{"compound": "individual Au atom on free-standing graphene with a pore-6 defect (six atoms of one ring removed), its 6 edge atoms each decorated with a single F", "method": "HSE06+rVV10 on r²SCAN+rVV10 geometries", "remark": "the same calculation in r2SCAN+rVV10 missed its lab check; a lower state that displaces an atom of the sheet isn't counted", "binding energy at the global-minimum site with respect to the free atom, positive if bound [eV]": 0.26, "energy of the lowest-energy site referenced to the adatom on the pristine sheet [eV]": 0.04}
{"compound": "Al2Cu", "space_group": "I4/mcm", "system": "Ti_Al-F_i pair, θ phase structure, 96-site supercell, 3.93 Å apart, sharing 1 host neighbour, F beside 2 Al", "method": "r2SCAN", "remark": "not checked against measurements; the interaction reaches far, so further shells and periodic images may matter", "binding energy of the complex (positive if association is favoured) [eV]": 0.184}
{"compound": "Ir adatom on a free-standing 1H-NbS2 monolayer with a V_S2 column vacancy (top and bottom S of the same column missing)", "method": "RPBE on rev-vdW-DF2 geometries", "remark": "the same calculation in r2SCAN+rVV10 missed its lab check", "binding energy at the global-minimum site with respect to the free atom, positive if bound [eV]": 6.89, "ΔETS for atom permeation, referenced to the gas-phase atom [eV]": -5.19, "energy of the lowest-energy site referenced to the adatom on the pristine sheet [eV]": -2.18, "transition-state energy for passing through the sheet, relative to an adatom on the pristine sheet [eV]": -0.48}
{"compound": "Cu", "space_group": "Fm-3m", "system": "complex of two phosphorus atoms replacing two copper atoms, 108-site supercell", "method": "PBEsol on rescaled r²SCAN geometries", "remark": "the same calculation in r2SCAN missed its lab check on indium's pairs in Cu and Ag; the two sharing one site, which wasn't tried, may be lower", "E_bind for the most energetically favourable geometry found (positive if bound) [eV]": 0.004}
{"compound": "one In atom on free-standing monolayer 1H-WSe2 with two Se vacancies, one in each face and as close as they can be", "method": "r²SCAN+rVV10", "remark": "this method missed its lab check", "binding energy at the global-minimum site with respect to the free atom, positive if bound [eV]": 2.22, "relative energy of the deepest site (zero: In atom in its bulk) [eV]": 0.42, "energy of the lowest-energy site referenced to the adatom on the pristine sheet [eV]": -1.40}
{"compound": "Ta single atom on divacancy-defective freestanding h-BN monolayer", "method": "r²SCAN+rVV10", "remark": "this method missed its lab check", "binding energy at the global-minimum site with respect to the free atom, positive if bound [eV]": 10.37, "ΔETS for atom permeation, referenced to the gas-phase atom [eV]": -9.45, "relative energy of the deepest site (zero: Ta atom in its bulk) [eV]": -2.07, "formation energy of the pass-through transition state, referenced to bulk Ta [eV]": -1.15, "energy of the lowest-energy site referenced to the adatom on the pristine sheet [eV]": -9.57, "transition-state energy for passing through the sheet, relative to an adatom on the pristine sheet [eV]": -8.65}
{"compound": "one Rh atom on free-standing graphene with a six-atom hole (one ring)", "method": "RPBE on r²SCAN+rVV10 geometries", "remark": "the same calculation in r2SCAN+rVV10 missed its lab check", "binding energy at the global-minimum site with respect to the free atom, positive if bound [eV]": 7.08, "energy of the lowest-energy site referenced to the adatom on the pristine sheet [eV]": -6.17}
{"compound": "single Ti atom on S-deficient freestanding monolayer 1T-HfS2, with a closest pair of S atoms removed from the top and bottom surfaces", "method": "RPBE on r²SCAN+rVV10 geometries", "remark": "the same calculation in r2SCAN+rVV10 missed its lab check", "binding energy at the global-minimum site with respect to the free atom, positive if bound [eV]": 4.52, "energy of the lowest-energy site referenced to the adatom on the pristine sheet [eV]": -0.45}